Calculated properties

Calculations on Al substituting for Sn in Mg6GaSn [P4/mmm] (1 in 8) with PET-OMat-S (machine-learned potential) yield an energy of substitution of 0.57 eV.

Calculations on the scandium rhodium silver boride Sc2Rh4Ag2B [No. 139] with BEEF-vdW yield a calculated bandgap of 0.00 eV.

With HSE, we obtain for the (100) surface plane of NbMo4 intermetallic [No. 87] (10.6 Å film) (remark: doubtful: it includes the strain energy of another functional's geometry) a surface energy σ of 3.46 J m-2.

Calculations on Bi substituting for Ta in TaSi2 [P3112] (1 in 9) with MACE-MPA-0 (machine-learned potential) yield an energy of substitution of 5.84 eV.

With r²SCAN, we obtain for the calcium hafnium oxide Ca6HfO8 [No. 225] a mean atomic volume of 14.5 A^3/atom.

Calculations on the (010) surface plane of indium manganese zirconium sulfide In2MnZr2S6 [No. 12] (16.3 Å film) with AM05 (remark: not the ground state) yield an E_vac − E_CBM of 4.32 eV.

With GGA-PBEsol, we obtain for the (10-10) surface plane of Ca2Zn3Al intermetallic [No. 194] (14.5 Å film) a surface energy σ of 0.86 J m-2.

With HSE, we obtain for Nb substituting for Pb in rock-salt PbTe [Fm-3m] (1 in 16) a net magnetic moment of the simulation cell (spin only) of 3 Bohr magnetons and a largest on-site spin moment of 2.056 Bohr magnetons.

Calculations on P_Ge in Sr3GeN3 [No. 148] (1 in 6) with r²SCAN yield an energy of substitution of -1.69 eV.

With PBE0, we obtain for the lanthanum yttrium zirconium oxide LaY3Zr4O14 [No. 166] a calculated bandgap of 5.43 eV.

Calculations on Co3PtCu8Al2 intermetallic [No. 6] with HSE (remark: doubtful: the cell isn't fully relaxed) yield a calculated bandgap of 0.00 eV.

Calculations on V_O^{×} (site 3 of 8) in ordered Sr0.25Ca0.75SnO3 [No. 6] (40-atom cell) with HSE (remark: doubtful: the result may have an error that comes from the set-up or the analysis) yield an average outward movement of the atoms coordinating the defect site of -0.014 Å.

Calculations on the (010) surface plane of CdGePAs [No. 9] (8.2 Å film) with N12 yield an E_vac − E_VBM of 4.90 eV.

With DFT-LDA, we obtain for MnAl6Si2 [P-62m] (remark: doubtful: it includes the strain energy of another functional's geometry) a formation enthalpy of -0.06 eV per atom.

With WC, we obtain for an atomically thin sheet of VSiTe [No. 129] (1 layer) a calculated bandgap of 0.00 eV.

Calculations on the (110) surface of ScRhPtZn [F-43m] (8.8 Å film) with vdW-DF2 (remark: doubtful: it includes the strain energy of another functional's geometry) yield a surface energy σ of 0.97 J m-2.

With GGA-PBEsol, we obtain for Ca3Ta3WN7Cl [No. 160] (far pair) (remark: doubtful: the cells may differ in a second way, such as a distortion that only some of them made, so their differences needn't come from the stated change) a pair binding energy (negative = bound) of 0.035 eV.

Calculations on the (110) surface plane of IrRhZnSn intermetallic [No. 216] (11.0 Å film) with HSEsol yield a D(E) averaged from about 0.2 eV below to about 0.2 eV above EF of 0.335 states/eV per atom.

With HSE, we obtain for the potassium sodium zinc oxide KNaZnO2 [No. 15] a cell parameter a of 7.010 Å, a length of lattice vector b of 9.690 Å, a unit-cell parameter c of 5.521 Å and a lattice angle β of the conventional cell of 126.2 degrees.

Calculations on the barium indium gallium oxide Ba2InGaO5 [No. 8] with HSE yield a hole eff. mass (directional harmonic avg.) of 2.865 m₀ and an E_mix (ref. Ba2In2O5 and Ba2Ga2O5, both C2/m) of 16.68 meV/atom.

With GGA-PBEsol, we obtain for V substituting for Si in Fe3Si [Fm-3m] (1 in 8) (remark: doubtful) an energy of substitution of 0.98 eV.

Calculations on V_Sb^{×} (9-fold site) in zirconium gallium antimonide Zr2GaSb3 [No. 115] (24-atom cell, from the pure elements) with optB88-vdW (remark: doubtful: it includes the strain energy of another functional's geometry) yield a ΔEf of 2.83 eV.

With HSE12s, we obtain for Pd_Ni in strontium nickel germanide SrNi2Ge [No. 194] (1 in 16) a D(E) averaged from about 0.4 eV below to about 0.4 eV above EF of 0.436 states/eV per atom.

With EAM (force field), we obtain for Ta6Ag3Au intermetallic [No. 38] (remark: doubtful: it relaxed to a cell whose proportions differ from the given one's by over 8%) a mean atomic volume of 18.2 A^3/atom.